DFT results

Q: What does DFT (r2SCAN) give for the (11-20) surface of Co5Ni (P-3m1)?
A: The work function is 4.88 eV.

Q: What does DFT (r2SCAN) give for the (001) Fe₈Mn surface (I4/mmm, #139)?
A: The work function is 3.79 eV.

Q: What does DFT (PBEsol) give for the (111) surface of Rh2Si (Fm-3m)?
A: The work function is 4.98 eV.

Task: estimate the DFT (r2SCAN) result for the (101) facet of manganese monogermanide (MnGe) (P4/mmm, #123).
Answer: work function 4.30 eV

Task: estimate the DFT (r2SCAN) result for the (010) BeCo₂ surface (Pnma, #62).
Answer: work function 4.66 eV

Task: estimate the DFT (r2SCAN) result for the (110) MnCoN surface (P4/mmm, #123).
Answer: work function 3.84 eV

Q: What does DFT (r2SCAN) give for the (101̄0) Zr₅CSb₃ surface (P6₃/mcm, #193)?
A: The work function is 4.16 eV.

Q: What does DFT (r2SCAN) give for the (0001) surface of YScO2 (R-3m)?
A: The work function is 3.69 eV.

Task: estimate the DFT (r2SCAN) result for the (101̄0) hexagonal manganese monoantimonide surface.
Answer: work function 4.64 eV

Task: estimate the DFT (r2SCAN) result for the (001) AlMn₃Ti₂ surface (C2/m, #12).
Answer: work function 3.81 eV

Q: What does DFT (r2SCAN) give for the (210) HgNaAs surface (Pnma, #62)?
A: The work function is 4.35 eV.

Task: estimate the r2SCAN+rVV10 result for the (0001) Tb₂OI₂ surface (R3̄m, #166).
Answer: work function 3.40 eV

Q: What does DFT (PBEsol) give for the (210) HfSb surface (P2₁3, #198)?
A: The work function is 4.34 eV.

Q: What does DFT (r2SCAN) give for the (11-20) surface of RbK5Si6B18 (P3m1)?
A: The work function is 3.40 eV.

Task: estimate the DFT (r2SCAN) result for the (112̄0) Ti₃Hf surface (R3̄m, #166).
Answer: work function 4.17 eV

Q: What does DFT (r2SCAN) give for the (001) facet of cobalt monosilicide (CoSi) (P2₁/c, #14) (no spin)?
A: The work function is 4.62 eV.
Experiment gives CoSi (P213) a work function of 4.87 eV (polycrystal).

Q: What does DFT (r2SCAN) give for the (112̄3) IrTeO₆ surface (R3̄, #148)?
A: The work function is 6.84 eV.

Q: What does DFT (r2SCAN) give for the (104) surface of Ni4Pd3Cu (P4/mmm)?
A: The work function is 4.79 eV.

Q: What does DFT (r2SCAN) give for the (101̄) TiPd₂O₆ surface (P2/m, #10)?
A: The work function is 7.33 eV.

Q: What does DFT (r2SCAN) give for the (100) AlMnPt₂ surface (I4/mmm, #139)?
A: The work function is 4.77 eV.

Task: estimate the DFT (r2SCAN) result for the (202̄1) Ru₃Fe surface (P6₃/mmc, #194).
Answer: work function 4.85 eV

Q: What does DFT (r2SCAN) give for the (0001) V₂Nb₃N₆ surface (P6₃/mcm, #193)?
A: The work function is 3.64 eV.

Q: What does DFT (r2SCAN) give for the (101̄) NbTiAs₂ surface (P2₁/m, #11)?
A: The work function is 4.33 eV.

Task: estimate the DFT (r2SCAN) result for the (20-21) surface of TiCr3Al2 (P-3m1).
Answer: work function 3.87 eV